Ta2W2CN3 (Fmm2, orthorhombic) by PET-MAD-S 1.6 (machine-learned potential) → volume 10.6 Å³ per atom
InGa5N6 (Pm, monoclinic) by PET-MAD-S 1.6 (machine-learned potential) → volume 12.0 Å³ per atom